formula & symmetry & case & functional & interatomic distance of the most elongated Cu-Be neighbor pair at 0% strain in tension [angstrom] & interatomic distance of the most elongated Cu-Be neighbor pair at 1% strain in tension [angstrom] & interatomic distance of the most elongated Cu-Be neighbor pair at 2.5% strain in tension [angstrom] & interatomic distance of the most elongated Cu-Be neighbor pair at 5% strain in tension [angstrom] \\
\hline
CuBe & Pm-3m & in tension along [110], other stresses relaxed & r²SCAN & 2.314 & 2.324 & 2.339 & 2.368 \\